| formula | case | theory | remark | O-Mg distance at the transition state (a bond that the reaction breaks, longest of 3) [Å] |
|---|---|---|---|---|
| hydroxylated MgO(111) with 13.1 μ-OH per nm² | etch step *Mg + *OH + HCl(g) + H2O(g) → *Mg-Cl + H2O(g) + H2O(g) (HCl turning OH into H2O, with H2O as the proton's relay), 0.91 nm² cell | r²SCAN+rVV10 | the saddle covers only a later part of the step; the saddle may be that of another motion | 4.56 |